At the PBEsol on r2SCAN geometries level, Mn migration by the vacancy mechanism in ZrN [Fm-3m] (on N's site, paired with a vacancy of N, rich limits set by the pure elements or spontaneous vacancies, ignoring other compounds) (remark: the same calculation in r2SCAN missed its lab check; diffusion in real samples may be far faster) shows a Q with thermal equilibrium vacancies (Zr-rich limit) of 2.37 eV and a Q with thermal equilibrium vacancies (N-rich limit) of 5.34 eV.